Calculated properties

At the DFT-r2SCAN level, Sr13Si14O [C2/m] shows a N(E_F) of 0.35 per eV per atom.